Q: What does PBEsol on HSE06 geometries give for Cr on Si's site in beta-Si3N4 in P63/m (charge +1, spin 1/2, about Cs symmetry, nucleus: Si with 4 N at 1.72 to 1.76 Å, 3.04 Å from the atom with the most spin, mean of 3 alike) (remark: the isotropic part lacks core polarization)?
A: The ²⁹Si a_iso is -25.4 MHz and the ²⁹Si anisotropic HFCC A_aniso (A∥ = A_iso + 2A_aniso) is -1.83 MHz.

Q: What does r2SCAN on HSE06 geometries give for As on Si's site next to interstitial C in diamond cubic Si in Fd-3m (charge 0, spin 1/2, about Cs symmetry, nucleus: Si with 1 C at 1.85 Å and 3 Si at 2.35 to 2.44 Å, 1.85 Å from the atom with the most spin) (remark: sensitive to the k-mesh; the isotropic part lacks core polarization)?
A: The ²⁹Si a_iso is 32.1 MHz and the ²⁹Si anisotropic HFCC A_aniso (A∥ = A_iso + 2A_aniso) is -1.01 MHz.